Calculated properties

| crystal | functional | remark | reaction threshold energy from thermochemistry at 0 K [eV] |
|---|---|---|---|
| gas-phase dissociative ionization e⁻ + VCl3(NEt2) → VCl2(NEt2)⁺ + Cl + 2 e⁻ | PBE0-D3(BJ)//ωB97X-D3(BJ) | not checked against measurements | 11.07 |
| gas-phase dissociative ionization e⁻ + SnMe2(NMe2) → SnMe2 + NMe2⁺ (rearranged) + 2 e⁻ | CCSD(T)//ωB97X-D3(BJ) | not checked against measurements | 7.36 |
| the gas-phase dissociative electron attachment e⁻ + NbCl5(PMe3) → NbCl5⁻ + PMe3 | B2GP-PLYP-D3(BJ)//ωB97X-D3(BJ) | not checked against measurements | -1.58 |
| gas-phase dissociative electron attachment e⁻ + Te(tBu)Cl → Te(tBu)⁻ + Cl | r²SCAN-D4//ωB97X-D3(BJ) | not checked against measurements | 0.98 |
| the gas-phase dissociative ionization e⁻ + NbF4(OiPr) → NbF3(OiPr)⁺ + F + 2 e⁻ | r²SCAN-D4//ωB97X-D3(BJ) | not checked against measurements | 12.24 |
| gas-phase ion-pair formation e⁻ + Ti(NHMe)(NMe2)3 → Ti(NHMe)(NMe2)2⁺ + NMe2⁻ + e⁻ | B2GP-PLYP-D3(BJ)//ωB97X-D3(BJ) | not checked against measurements | 8.54 |
| gas-phase dissociative ionization e⁻ + SeMePh → SePh⁺ + CH3 + 2 e⁻ | B2GP-PLYP-D3(BJ)//ωB97X-D3(BJ) | not checked against measurements | 10.67 |
| gas-phase ion-pair formation e⁻ + ScPhCl2 → ScPhCl⁺ + Cl⁻ + e⁻ | PBE0-D3(BJ)//ωB97X-D3(BJ) | not checked against measurements | 7.77 |